BaAlAs2O8 [P-3m1] | r²SCAN+D4 | DOS within ~0.4 eV of EF 0.561 states/eV per atom
Hf4S9TeZr [#156], +1.5% uniaxial strain along [11-20] | r²SCAN+D3(BJ) | DOS within ~0.4 eV of EF 0.183 states/eV per atom | energy relative to the unstrained structure 1.989 meV/atom | axial stress under uniaxial loading (tensile positive) 1.884 GPa
AgCuTi8Zn2 [#139] | vdW-DF-cx | DOS within ~0.4 eV of EF 0.879 states/eV per atom
AuAg [Pmma] | DFT (LDA) | DOS within ~0.4 eV of EF 0.292 states/eV per atom
Pt4AlGa3Ge4 [P-43m], +1% uniaxial strain along [001] | DFT-PBEsol | DOS within ~0.4 eV of EF 0.312 states/eV per atom | energy relative to the unstrained structure 0.334 meV/atom | axial stress under uniaxial loading (tensile positive) 0.588 GPa
CSi3 [#156] | DFT (LDA) | DOS within ~0.4 eV of EF 0.181 states/eV per atom
AgMg2Zn3 [#166] | HSEsol | DOS within ~0.4 eV of EF 0.211 states/eV per atom
Cd3Se2Sn3Te4 [#12] | DFT-r2SCAN | DOS within ~0.4 eV of EF 0.158 states/eV per atom
Hf2ZrZn3Al6 [C2/m] | HLE17 | DOS within ~0.4 eV of EF 0.273 states/eV per atom
Ca2GaPt2 [#12] | r²SCAN-L | DOS within ~0.4 eV of EF 0.431 states/eV per atom
TaNb3C2Se4 [Cm] | rVV10 | DOS within ~0.4 eV of EF 0.254 states/eV per atom | VRH shear modulus G 36.17 GPa | VRH Young's modulus 91.96 GPa | maximum zone-centre phonon frequency ω_max of the modelled cell 576.6 cm^-1 | energy relative to the composition-weighted average of Nb2CSe2 and Ta2CSe2 in their R-3m forms -2.223 meV/atom | Poisson's ratio (Voigt–Reuss–Hill average) 0.271
beta-NNb2 [#162] | DFT-PBEsol | DOS within ~0.4 eV of EF 0.430 states/eV per atom
CuLaMgZn [#44] | DFT (LDA) | DOS within ~0.4 eV of EF 0.558 states/eV per atom
Sc3HfZr2Ru6 [Immm] | DFT-HSE06 | DOS within ~0.4 eV of EF 0.363 states/eV per atom | energy relative to the composition-weighted average of ScZrRu2 and ScHfRu2 in their Fm-3m forms -0.158 meV/atom
C6MoSi5 [#156] | MS-PBEl | DOS within ~0.4 eV of EF 0.179 states/eV per atom
Mg3Ni6W2Zn [#107] | DFT-PBEsol | DOS within ~0.4 eV of EF 0.541 states/eV per atom | VRH shear modulus G 76.73 GPa | VRH Young's modulus 196.6 GPa | maximum zone-centre phonon frequency ω_max of the modelled cell 396.8 cm^-1 | energy relative to the composition-weighted average of WNi3Zn2 and WNi3Mg2 in their P4/mmm forms -7.931 meV/atom | Poisson's ratio (Voigt–Reuss–Hill average) 0.281